Within optB88-vdW//r2SCAN+rVV10, the reaction O-H* + MoCp2H2 → O-MoH(C5H5)2* + H2 (MoCp2H2 = bis(cyclopentadienyl)dihydridomolybdenum) on β-Si3N4(0001) with 6.0 OH/nm² and 6.0 NH/nm² (surface cell area 1.50 nm²) (remark: r2SCAN+rVV10 missed its lab check on barriers; the slab has a lower form) is found to have an activation barrier (from the adsorbed state) of 1.52 eV and a transition-state energy (relative to the separated reactants) of 0.56 eV.
The reaction Ge2H6(g) + H* → GeH3* + GeH4(g) (exchange with a surface group; the molecule's Ge atom gives one of its own H atoms to the leaving group, and takes the surface's) at a surface Si atom on H-terminated Si(111) (1.15 nm² supercell) was studied in ωB97M-V//r2SCAN+rVV10 with a CCSD(T) cluster correction (remark: not checked against measurements; the saddle covers only part of the step), where its activation barrier (from the adsorbed state) equals 1.66 eV, its transition-state energy (relative to the separated reactants) equals 1.38 eV, its reverse barrier (from the adsorbed products) equals 1.80 eV and its overall barrier (largest rise from any state to a later one, desorption included) equals 1.66 eV.
Within rev-vdW-DF2//r2SCAN+rVV10, the ligand transfer F* + GeCl4 → Cl* + GeFCl3, which hands Cl to a top Hf atom (originally bonded to 5 F and 3 O) on fluorine-terminated m-HfO2(-111) with a F surface density of 18.3 nm⁻² (1.31 nm² supercell) (remark: r2SCAN+rVV10 missed its lab check on barriers; the starting site has a lower form; the surface is metastable, as it has a lower form) is found to have an activation barrier (from the adsorbed state) of 1.12 eV, a transition-state energy (relative to the separated reactants) of 0.76 eV and a reverse barrier (from the adsorbed products) of 0.31 eV.
The reaction H* + H* → H2(g) (recombinative desorption) at neighbouring atoms of two dimers in one row (Si-H and Si-H) on H-covered Si(001)-2×1, with one P atom just under the site (2.36 nm² cell) was studied in RPBE//r2SCAN+rVV10 (remark: r2SCAN+rVV10 missed its lab check on barriers), where its activation barrier equals 1.50 eV and its reverse barrier (from the adsorbed products) equals 0.55 eV.